Computed values

P3̅m1 HfS2 with As at 6.2×10²⁰ cm⁻³ on 2.08% of S sites (layered bulk, periodic dopants (q = 0), undoped r2SCAN+rVV10 cell, w/o SOC) was studied in LAK on r2SCAN+rVV10 geometries (remark: not checked against measurements; the valence band edge is ill-defined), where its calculated E − E_VBM of the second-lowest minority-spin impurity band in the gap, band average equals 0.93 eV, its calculated minimum of the second-lowest minority-spin dopant-induced band in the gap relative to the valence band maximum equals 0.87 eV, its calculated upper edge of the second-lowest minority-channel impurity band within the gap, above the valence-band edge equals 0.97 eV, its filling of the second-lowest spin-minority impurity band within the gap equals 0.0 %, its on-site As weight of the second-lowest spin-minority impurity band within the band gap equals 34 % and its site-projected weight on the neighbors of As (second in-gap impurity band from the bottom, minority spin) equals 26 %.
Within LAK on r2SCAN geometries, Zn-substituted 3C-SiC (F-43m, 1.56% of the Si sublattice, dopant concentration 7.6×10²⁰ cm⁻³) (periodically repeated neutral dopants, lattice constants fixed at the undoped r2SCAN values, no SOC) (remark: not checked against measurements; the valence band edge is ill-defined) is found to have a calculated E − E_VBM of the second-lowest minority-spin impurity band in the gap, band average of 0.55 eV, a calculated minimum of the second-lowest minority-spin dopant-induced band in the gap relative to the valence band maximum of 0.46 eV, a calculated upper edge of the second-lowest minority-channel impurity band within the gap, above the valence-band edge of 0.64 eV, a filling of the second-lowest spin-minority impurity band within the gap of 4 %, an on-site Zn weight of the second-lowest spin-minority impurity band within the band gap of 16 % and a site-projected weight on the neighbors of Zn (second in-gap impurity band from the bottom, minority spin) of 38 %.